RhO2F6 [P-1], at 8 GPa
functional: MACE-MPA-0+D3(BJ) (machine-learned potential)
remark: without LO-TO splitting
ω_max(Γ): 1704 cm⁻¹